Q: What does PBEsol give for the neutral point defect V<sub>Cd</sub> in CdMg<sub>3</sub>SeTe<sub>3</sub> in Pmm2 (32-site supercell)?
A: The mean radial displacement of the defect's first coordination shell (positive outward) is -0.376 Å and the max. displacement of host atoms is 0.803 Å.

Q: What does SCAN give for the point defect P<sub>C</sub> (next to 6 Ti) in NbTi<sub>3</sub>C<sub>4</sub> in R-3m (on 1 of 16 sublattice sites)?
A: The mean density of states in a window of roughly ±0.4 eV centred on E<sub>F</sub> is 0.245 states/eV per atom.

Task: estimate the r2SCAN result for the point defect Al<sub>Si</sub> (site 1 of 2) in Pd<sub>6</sub>GeSi<sub>2</sub> in P3 (on 1 of 6 sublattice sites) (remark: doubtful: it includes the strain energy of another functional's geometry).
Answer: substitution energy -0.5 eV

Task: estimate the PBEsol result for the neutral point defect V<sub>S</sub> (site 2 of 2) in Pb<sub>3</sub>S<sub>2</sub>Se in P-3m1 (36-atom cell, μ<sub>i</sub> = μ<sub>i</sub>(pure element)).
Answer: E<sub>f</sub> 2.1 eV

Q: What does r2SCAN give for the point defect Ga<sub>Si</sub> (next to 2 Nb, 5 Si and 3 W) in NbWSi<sub>4</sub> in C2/m (x_Ga = 8.33%)?
A: The mean density of states in a window of roughly ±0.4 eV centred on E<sub>F</sub> is 0.277 states/eV per atom.

Task: estimate the PBEsol result for the point defect Te<sub>P</sub> in Sc<sub>2</sub>PBr<sub>3</sub> in P4/mmm (on 1 of 4 sublattice sites) (remark: doubtful: it includes the strain energy of another functional's geometry).
Answer: substitution energy -1.1 eV

Q: What does LDA give for a 2D sheet of Sn<sub>2</sub>SbS<sub>2</sub>I<sub>3</sub> in Cmc2<sub>1</sub> (layer count 1)?
A: The calculated min. direct gap is 1.108 eV.
Experiment gives bulk Sn2SbS2I3 (orthorhombic, Cmcm) a band gap of 1.77 eV.

Q: What does rev-vdW-DF2 give for a sheet of Sn2AsBr in Pmn21 (2 layers)?
A: The cleavage energy E<sub>cl</sub> is 0.3 J/m2.

Task: estimate the PBE result for the neutral point defect V<sub>N</sub> (site 2 of 8) in Ge<sub>3</sub>Si<sub>3</sub>N<sub>8</sub> in Cc (28-site supercell).
Answer: mean radial displacement of the defect's first coordination shell (positive outward) -0.022 Å and max. displacement of host atoms 0.190 Å

Q: What does LDA give for the point defect Sb<sub>Mg</sub> in rutile MgF<sub>2</sub> in P4<sub>2</sub>/mnm (1-in-8 doping, with +1.5% equibiaxial strain parallel to (001)) (remark: doubtful: it includes the strain energy of another functional's geometry)?
A: The substitution energy is 7.4 eV.

Task: estimate the PBE+D3(BJ) result for Sc substituting for Ta in TaWS2Se2 in P-6m2 (1 in 4).
Answer: mean density of states in a window of roughly ±0.4 eV centred on E<sub>F</sub> 0.292 states/eV per atom

Task: estimate the r2SCAN result for the (010) face of Al<sub>2</sub>GeSiO<sub>7</sub> in Cm (7.8 Å thick film) (remark: doubtful: it includes the strain energy of another functional's geometry).
Answer: surface energy γ 1.8 J/m2

Q: What does SevenNet-l3i5 (machine-learned potential) give for Hf<sub>2</sub>SiGeO<sub>8</sub> in Immm?
A: The compression modulus is 225 GPa.

Task: estimate the PBEsol result for the (111) surface of L12 NbRu3 in Pm-3m (6.7 Å film).
Answer: work function Φ 4.8 eV

Task: estimate the PBE result for Sn substituting for P in GaAl3P2Sb2 in P-4m2 (1 in 8).
Answer: substitution energy 2.0 eV

Task: estimate the r2SCAN result for the (110) surface of Heusler TiCo2Sn in Fm-3m (4.2 Å film) (remark: doubtful: it includes the strain energy of another functional's geometry).
Answer: surface energy γ 1.9 J/m2

Q: What does PBE+D3(BJ) give for a sheet of Ga2SeS in P-3m1 (1 layer)?
A: The formation energy is -0.6 eV/atom.

Q: What does GFN1-xTB (tight binding) give for Ge<sub>3</sub>C in P3m1?
A: The mean density of states in a window of roughly ±0.4 eV centred on E<sub>F</sub> is 0.109 states/eV per atom.

Q: What does PBE give for the (10-10) face of NiAs-type TiS (13.8 Å thick film)?
A: The work function Φ is 4.0 eV.

Q: What does PBEsol give for PdAuSn<sub>8</sub> in C2?
A: The mean density of states in a window of roughly ±0.4 eV centred on E<sub>F</sub> is 0.401 states/eV per atom.

Q: What does PBE give for the point defect Si<sub>Ga</sub> (site 2 of 5) in Ga<sub>5</sub>AlN<sub>6</sub> in P3m1 (x_Si = 20%)?
A: The calculated energy separation between the highest filled and lowest empty states is 0.000 eV.

Task: estimate the r2SCAN+rVV10 result for a 2D sheet of Ge<sub>3</sub>Bi<sub>3</sub>SbAs<sub>2</sub>Se<sub>12</sub> (remark: doubtful).
Answer: valence band maximum below the vacuum level 5.0 eV

Q: What does PBEsol give for the point defect Ge<sub>P</sub> (site 1 of 6) in TaNbP<sub>2</sub> in Cm (x_Ge = 5.56%)?
A: The mean density of states in a window of roughly ±0.4 eV centred on E<sub>F</sub> is 0.243 states/eV per atom.

Task: estimate the PBEsol result for the (010) surface of MgPbS2 in Pmmn (8.5 Å film).
Answer: electron affinity χ 3.2 eV

Q: What does GFN1-xTB (tight binding) give for Al<sub>3</sub>Ga<sub>3</sub>As<sub>2</sub>P<sub>4</sub> in Cm?
A: The average volume per atom is 22 Å^3/atom.

Task: estimate the PBE result for the point defect Br<sub>Te</sub> (next to 1 Cd and 3 Mg) in CdMgTe<sub>2</sub> in P3m1 (on 1 of 18 sublattice sites).
Answer: a-axis lattice constant 4.667 Å, c-axis length 7.596 Å, doped-site bond distance d<sub>avg</sub>, averaged over the 4 nearest neighbours 3.071 Å and change in cell volume per atom 1.035 %

Task: estimate the r2SCAN result for RbAlO<sub>2</sub> in Pna2<sub>1</sub>.
Answer: CBM effective mass 0.39 m0

Task: estimate the SCAN result for the point defect Se<sub>P</sub> in Al<sub>2</sub>NP in P3m1 (on 1 of 9 sublattice sites) (remark: doubtful: it includes the strain energy of another functional's geometry).
Answer: substitution energy 0.4 eV

Task: estimate the r2SCAN result for the neutral point defect V<sub>Se</sub> in Pb<sub>2</sub>SeTe in P4mm (32-atom cell, μ<sub>i</sub> = μ<sub>i</sub>(pure element)).
Answer: E<sub>f</sub> 2.5 eV

Q: What does MACE-MPA-0 (machine-learned potential) give for AlIn<sub>2</sub>GaO<sub>6</sub> in R3?
A: The elastic stiffness constant C<sub>44</sub> is 73.61 GPa, the maximum zone-centre vibrational frequency of the computational cell is 628.9 cm^-1, the energy relative to the composition-weighted average of In<sub>3</sub>GaO<sub>6</sub> and Al<sub>3</sub>GaO<sub>6</sub> in their R3 forms is 48.45 meV per atom, the Poisson's ratio (Hill) is 0.307, the polycrystalline longitudinal elastic wave velocity v<sub>l</sub> is 6.752 km/s and the polycrystalline shear wave velocity is 3.561 km/s.

Q: What does r2SCAN+D3(BJ) give for a 2D sheet of Ga<sub>4</sub>TeSe<sub>3</sub> in P2/m (2-layer-thick film)?
A: The electron affinity χ is 4.0 eV.

Q: What does optB88-vdW give for rock-salt HfN in Fm-3m?
A: The mean density of states in a window of roughly ±0.4 eV centred on E<sub>F</sub> is 0.310 states/eV per atom and the maximum zone-centre vibrational frequency of the computational cell is 473.7 cm^-1.